First-principles data

Crystal & Symmetry & Case & Theory & Remark & Result \\
\hline
amorphous ternary oxide containing indium and zinc in a mole ratio of 1 to 5 & - & O atom (of a hydroxyl; neighbours Zn at 2.01 Å (which has 4 O), Zn at 2.06 Å (4 O), In at 2.17 Å (5 O); H at 0.999 Å; 1.0 Å from the defect) at an O vacancy holding two H (charge +2; as one H on metal and a hydroxyl; the missing O was bonded to 4 Zn; nearest metals Zn at 1.9 Å, Zn at 2.0 Å, Zn at 2.2 Å, Zn at 2.4 Å and Zn at 2.7 Å) & r²SCAN & not checked against measurements; a learned potential made the glass; without the cell's charged background, about 0.2 eV higher per unit of positive charge; with the core hole its sign may differ & initial-state oxygen 1s core-electron binding energy minus its mean value in the film without defects 0.80 eV; initial-state chemical shift of the O 1s XPS binding energy from the same atom's defect-free value 0.85 eV \\
rutile germania & P4$_{2}$/mnm, tetragonal & point defect Au$_\text{Ge}$, charge -1, spin 1, about D2h symmetry, nucleus: O with 3 Ge at 1.85 to 1.90 Å, 4.39 Å from the atom with the most spin, mean of 2 alike & r2SCAN on HSE06 geometries & in a test radical the isotropic part was over 25% off the all-electron value & ¹⁷O Fermi contact term -12.8 MHz; axial component of the ¹⁷O hyperfine tensor, (A∥ − A$_{iso}$)/2 -1.14 MHz \\
reaction Ni(iPr-amd)2(g) → Ni(s) + 2 CH3CH(CH3)NCHCH3(g) + 2 C2H2(g) + 2 HCN(g) + 3 H2(g) & - & iPr-amd: N,N'-diisopropylacetamidinate & ωB97M-V with measured sublimation enthalpies & this method missed its lab check & reaction enthalpy at 298 K 8.12 eV \\
alpha-aluminum oxide & R$\bar{3}$c, rhombohedral & Ca$_\text{Al}$-Mg$_\text{Al}$, charge -1, spin 1/2, about C1 symmetry, nucleus: Al with 6 O at 1.82 to 1.98 Å, 1.92 Å from the atom with the most spin & r2SCAN on HSE06 geometries & the isotropic part lacks core polarization & isotropic hyperfine parameter a for ²⁷Al -14.7 MHz; axial part b of the aluminum-27 hyperfine interaction (A∥ = A$_{iso}$ + 2b) 0.61 MHz \\
hexagonal La$_{2}$O$_{3}$(0001) hydroxylated to 10.0 OH groups/nm² & - & C atom (in C2H3O2; bonded to 2 O and C) of reacted acetic acid (split into C2H3O2 (on La) and H (on O)), adsorbed at a surface density of 0.83 × 10¹⁴ per cm² & r2SCAN on r2SCAN+rVV10 geometries & one of several forms of this termination; the surface is metastable, as it has a lower form; other products may be lower; a little less sure, as it converged slowly & atoms-in-molecules (AIM) charge on C with the core vacancy present and its charge counted 0.47 e; adsorbate's uptake of Bader electrons in response to core ionisation (overstates the charge transfer) 0.18 \\
β-Si3N4 & P63/m & Al on Si's site next to C on Si's site, net spin 1 μB at charge 0 and 0 μB at charge -1, in a metastable form at charge 0 & HISS & such values missed their lab check & Franck–Condon relaxation energy in charge state 0 after a vertical transition from charge state -1 0.94 eV; S (q = 0, from the q = -1 geometry) 13; effective phonon energy at charge 0, 0/-1 configuration coordinate 65 meV; Franck–Condon relaxation energy in charge state -1 after a vertical transition from charge state 0 1.06 eV; S (q = -1, from the q = 0 geometry) 13; effective phonon energy at charge -1, 0/-1 configuration coordinate 75 meV \\
a-In–Ga–Zn–O with cation ratio In:Ga:Zn = 1:1:4 & - & O atom (bonded to 1 In, 1 Ga and 2 Zn; 3.82 Å from the defect) at an O vacancy holding one H (charge +1; as H on metal; the missing O was bonded to 2 Ga and 2 Zn; nearest metals Ga at 1.8 Å, Ga at 1.9 Å, Zn at 2.5 Å, Zn at 2.7 Å and Zn at 3.3 Å) & r²SCAN & not checked against measurements; a learned potential made the glass; includes a lasting rearrangement of the glass; without the cell's charged background, about 0.2 eV higher per unit of positive charge; with the core hole its sign may differ & initial-state oxygen 1s core-electron binding energy minus its mean value in the film without defects 0.25 eV; initial-state chemical shift of the O 1s XPS binding energy from the same atom's defect-free value -0.19 eV \\
the transition state for diffusion of C into the Si-terminated MnP-type RhSi(011) surface & - & axes b < a < c, 1.3 C atoms/nm², between its most stable site on the surface and that up to 2.15 Å deep & rev-vdW-DF2 & - & C height above the topmost atoms of the clean surface -0.74 angstrom; nearest-neighbor C–Si distance 1.88 angstrom; nearest-neighbor C–Rh distance 1.99 angstrom; partial charge on C from Bader analysis -1.80 e \\
4H-SiC(0001) with each surface Si atom singly terminated by hydrogen & - & gain peak (mostly the antisymmetric deformation of CH3 bonded to N; the lower in wavenumber of 2 such) in the infrared difference spectrum (after less before, reacting groups only, field normal to the surface, 20 cm-1 line width) of the step Si-H* + Hf(NMe2)4 → Si-Hf(NMe2)3* + HNMe2, 1.0 nm² surface cell & r2SCAN+rVV10 & not checked against measurements; the product may have lower forms & integrated absorption intensity A gained per cell, as for one IR line of equal height 18 km/mol \\
palladium (Pd) & Fm$\bar{3}$m, cubic & diffusion of interstitial F & RPBE on rescaled r2SCAN geometries & not checked against measurements; run without spin, though r2SCAN would give the crystal moments & activation barrier for 3D migration neglecting zero-point vibrational energy 0.21 eV; energy barrier to diffusion in 3D with zero-point vibrational energy from r2SCAN 0.20 eV \\
a-In–Ga–Zn–O with cation ratio In:Ga:Zn = 3:2:1 & - & In atom (bonded to 6 O; 3.78 Å from the defect) at an O vacancy holding one H (charge -1; as H on metal; the missing O was bonded to 2 In, 1 Ga and 1 Zn; nearest metals Ga at 1.6 Å, In at 2.1 Å, In at 2.2 Å, Zn at 2.9 Å and Zn at 3.0 Å) & LAK on r2SCAN geometries & such values missed their lab check, which had only other elements; a learned potential made the glass; it may ionize in a larger cell; metals trap two of the electrons, and in HSE06 such forms are almost never as stable as charge +1; the sign means little, as η is near 1 & ¹¹⁵In NQCC (C_Q) 199 MHz \\
MgF$_{2}$(110) surface & - & top Mg atom (originally bonded to 5 F) carrying 2 tfac (the surface has 2 F fewer; tfac = trifluoroacetylacetonate), 1.58 nm² supercell & r2SCAN+rVV10 & a state may be metastable & Bader charge of the Mg atom 1.79 e; total Bader charge on the ligands -1.77 e; Δz(Mg), outward positive 0.26 angstrom; shortest bond distance from the Mg atom to the surface 1.93 angstrom; number of bonds still linking the Mg atom to the surface 4 \\
aqueous cleavage of the Si-O bond of SiF-O at a corner of the cube Si8O12, whose other corners bear H (a cluster model of SiO2) by OH⁻ & - & 3 additional explicit water molecules, 1 M etchant, associative mechanism & ωB97M-V/SMD//B3LYP-D4 & this method missed its lab check & complexation free energy at 25 °C (reactant complex minus separated reactants) 38.7 kJ mol⁻¹; G(TS1) − G(separated reactants) for Si–O formation at 25 °C 54.2 kJ mol⁻¹; G(adduct intermediate) − G(separated reactants) at 25 °C -35.8 kJ mol⁻¹; ΔG(isolated reactants → transition state 2) for cleavage of the Si–O bond at 25 °C 5.0 kJ mol⁻¹; ΔG$_{PC}$ relative to isolated reactants (T = 25 °C) -34.4 kJ mol⁻¹ \\
interstitial Mo in amorphous TiSi$_{2}$O$_{6}$ & - & in the +3 charge state, mean over the most stable site of each cell & r²SCAN & a learned potential made the glass & net atomic charge of Mo from Bader analysis 1.99 e; net magnetic moment (spin) 3 Bohr magnetons \\
monolayer of MoS$_{2}$ to which 1.4 F per nm² have been added & - & recoil ejection of SF2 from the surface, T = 0 K, supercell area 1.40 nm², one trajectory following a 2.554 eV outward normal recoil of the whole SF$_{2}$ species, with its S atom 1.35 Å deeper than the topmost atom and 3 S–Mo bonds to the surface & r2SCAN molecular dynamics & may be off, as the trajectory didn't conserve energy well & kinetic energy of SF$_{2}$ along the surface normal at t = 24.39 fs 1.07 eV; kinetic energy of SF$_{2}$ along the surface normal at t = 83.23 fs 0.09 eV; kinetic energy of SF$_{2}$ along the surface normal at t = 151.88 fs 0.30 eV; kinetic energy of SF$_{2}$ along the surface normal at t = 204.19 fs 0.38 eV \\
Ta5N6 & P63/mcm & interstitial Zr & RPBE on r2SCAN geometries & not checked against measurements; it pushes an atom of Ta off its site & solution energy of Zr relative to bulk Zr 0.26 eV \\
the gas-phase protolysis Mo(OH)F5 + H2O → Mo(OH)2F4 + HF & - & - & ωB97M-V//ωB97X-D3(BJ) & - & Eckart tunnelling factor κ at 100 °C for the highest TS 1.2; Eckart tunnelling factor κ at 200 °C for the highest TS 1.1; Eckart tunnelling factor κ at 300 °C for the highest TS 1.1; Eckart tunnelling factor κ at 400 °C for the highest TS 1 \\
(2×1) Si(001) with H termination everywhere else & - & band of the symmetric Si-B stretch of BH2 bonded to two Si (one mode per cell) at the reacting site after the step B2H6(g) → BH3* + BH3(g) (at the two atoms of one dimer (bare Si and bare Si)), 2.4 nm² surface cell & rev-vdW-DF2 & the product may have lower forms & mean bond length ⟨r⟩ of the stretching bonds 2.070 angstrom \\
gallium arsenide (GaAs) & - & Sn$_\text{Ga}$-V$_\text{As}$, charge +1, spin 1/2, about Cs symmetry, nucleus: Ga with 4 As at 2.45 to 2.47 Å, 4.15 Å from the atom with the most spin & DD-PBE0 on HSE06 geometries & this charge is never the stable one & spin density integrated over the atom's Voronoi cell 0.026 electrons \\
cyclo[C(CH2)CCHCHCH] adsorbed on Si-terminated PtSi(011) (axes b < a < c) precovered with 15.8 Si per nm² & - & supercell area of 1.58 nm² & rev-vdW-DF2 & the surface itself rearranges; the search may have missed a lower arrangement of the layer & net Bader charge of the adsorbate -1.90 e; work function shift upon adsorption -0.40 eV; highest-frequency harmonic mode of the adsorbate 3126 cm^-1 \\
clean (100) surface of TiN & - & reaction GaEt3 → GaEt2* + Et* (dissociative adsorption), 1.16 nm² supercell & r2SCAN+rVV10 & a structure isn't fully relaxed & zero-point correction to E$_{a}$ from the adsorbed state -0.04 eV; ZPE(TS) − ZPE(separated reactants) -0.02 eV \\
NH$_{3}$-assisted hydrolysis of the Si–Si bond in the silicon cluster model SiF$_{3}$-SiH$_{3}$ in aqueous solution & - & 3 additional explicit water molecules, 1 M etchant, associative mechanism & PBE0-D3(BJ)/SMD//B3LYP-D4 & this method missed its lab check & activation free energy at 25 °C (largest rise from the reactants or any earlier minimum) 72.9 kJ mol⁻¹; log₁₀(k$_{TST}$/s⁻¹) per bond (25 °C, [etchant] = 1 M) 0.0 \\
Ru(EtCp)2 adsorbed on Ru(10-15) precovered with 5.9 O per nm² & - & supercell area of 1.69 nm² & rev-vdW-DF2 & this method missed its lab check on clean surfaces; the layer rearranges into a higher form than its reference, and a lower one may exist; an adsorbate's ring lies on the surface, and has nearly left its metal; an adsorbed state may be short-lived; the search may have missed a lower arrangement of the layer & ΔE$_{ads}$ (negative for stable adsorption) -2.08 eV; adsorption energy penalty vs. the clean surface (positive = weaker binding) 0.99 eV \\
wurtzite-phase Ga$_{0.67}$Sc$_{0.33}$N (0001) layer between two grounded Al-terminated RhAl (001) contacts & - & 8 cation monolayers, ordered supercell with zigzag chains of the less abundant cation, CsCl-type RhAl strained to match the film in-plane, atomically abrupt single-domain model, layers indexed from the P-tail interface & r2SCAN+rVV10 & not checked against measurements & DOS at the Fermi level in cation layer 7 0.0076 per eV per cation; DOS at the Fermi level in cation layer 8 0.061 per eV per cation \\